Compound  Space group  Case  Functional  Remark  Result
Ga4PBiSb2  Pmm2  -  HSE06  -  softest optical mode frequency at q = 0 (negative if unstable) 43.04 1/cm
Mg-Pt-Zn compound Mg₃Pt₄Zn  I4/mmm  -  HSE06  -  mean density of states in a window of roughly ±0.2 eV centred on E_F 0.182 states/eV per atom
K4IBrCl2F4  Amm2  -4.5% biaxial strain in the (001) plane, other dimensions held  PBEsol  -  softest optical mode frequency at q = 0 (negative if unstable) 45.31 1/cm; ε_∞ (isotropic average) 2.869; directionally averaged long-wavelength refractive index 1.694
1T-NbSe2  P-3m1  +5.4% shear strain between [11-20] and [0001]  PBEsol+DMFT  -  largest long-lived d-shell local moment in the paramagnetic state 0.186 μB; largest unscreened (instantaneous) d-shell local moment 1.715 μB; mass enhancement m*/m 1.137
Mg-Y-Al compound MgYAl₄  P3̄m1  -  vdW-DF3-opt2  -  mean density of states in a window of roughly ±0.4 eV centred on E_F 0.466 states/eV per atom
Fe-Cu-Pt compound FeCu₂Pt  P4/mmm  -  MACE-MPA-0 (machine-learned potential)  -  volume per atom 13.2 A^3/atom
rhodium gallium sulfide RhGaS  Pmn2₁  -  HSE06  without LO-TO splitting  highest-frequency Γ mode without LO–TO splitting 422 1/cm
Al1 As1 B3 N3  Cm  -  N12  -  volume per atom 8.5 A^3/atom